Computed values

tetragonal AgPd5Te (P4/mmm) by DFT-r2SCAN -> D_calc 10.60 g/cm³, E_hull (compound itself excluded from the hull) 3 meV per atom, cohesion energy 3.85 eV/atom, electronic DOS g(E_F) 0.38 per eV per atom